Pd(111)/MoSi2(110) stack; r2SCAN+rVV10; equilibrium interfacial distance d0 2.07 Å
Ta(110) on Hf-ended SrHfO3(010) (orthorhombic perovskite structure); r2SCAN+rVV10; equilibrium interfacial distance d0 2.23 Å
Rh(111) on YF3(111) (β-YF3 structure); r2SCAN+rVV10; equilibrium interfacial distance d0 2.00 Å
Zn(0001)/Li3PO4(110) stack; r2SCAN+rVV10; equilibrium interfacial distance d0 2.53 Å
Nb(110)/Si-terminated Ti3SiC2(0001) stack; r2SCAN+rVV10; equilibrium interfacial distance d0 1.99 Å
CuZn(110) on SiC(11−20) (4H structure); r2SCAN+rVV10; equilibrium interfacial distance d0 1.91 Å
TiN(001)/La-terminated La2SiO5(010) stack; r2SCAN+rVV10; equilibrium interfacial distance d0 2.05 Å
Ru(0001)/B-terminated TaB2(0001) stack; r2SCAN+rVV10; equilibrium interfacial distance d0 1.87 Å
Ti(0001) on Al-ended Ti3AlC2(0001) (312 MAX structure); r2SCAN+rVV10; equilibrium interfacial distance d0 2.27 Å
Ti(0001) on Sc2Si2O7(110) (thortveitite structure); r2SCAN+rVV10; equilibrium interfacial distance d0 1.67 Å
Li(110) on Hf-ended SrHfO3(010) (orthorhombic perovskite structure); r2SCAN+rVV10; equilibrium interfacial distance d0 1.69 Å
Cu(111)/baddeleyite-structured HfO2(−111) stack; r2SCAN+rVV10; equilibrium interfacial distance d0 1.76 Å